rSCAN gives CsVI3 (space group #194) (spin-restricted) (remark: doubtful: it includes the strain energy of another functional's geometry) an energy relative to the ferromagnetic start of 2119 meV per V atom.